DFT results

We ran r2SCAN+rVV10 on an F atom (bonded to 2 Hf of the surface) of reacted MoF6 (split into F5Mo (on O) and F (on Hf)) on HfO2(001) (monoclinic, aminated, 3.8 bridging NH2 + 3.8 bridging OH per nm²) (coverage 0.95 per nm²) (remark: the surface is metastable, as it has a lower form; other products may be lower) and found that its shortest adsorbate–surface F–Hf distance is 2.10 Å, its length of the longest bond from fluorine to surface hafnium is 2.15 Å and its vertical distance above the highest heavy atom of the adsorbate-free surface is -1.0 Å.